Simulation summary

Task: estimate the r²SCAN+rVV10 result for bilayer WSSe at the midpoint between AbA/BcB and AbA/CaC stacking (bottom layer Se-W-S, top layer S-W-Se, read upward) (compressive normal stress of 2 GPa across the layers, letters run bottom to top, capital letters denote anions) (remark: not checked against measurements).
Answer: total energy (enthalpy under pressure) referenced to AbA BcB stacking 26.49 meV per unit cell and vdW gap d_vdW (atomic plane to atomic plane) 2.987 Å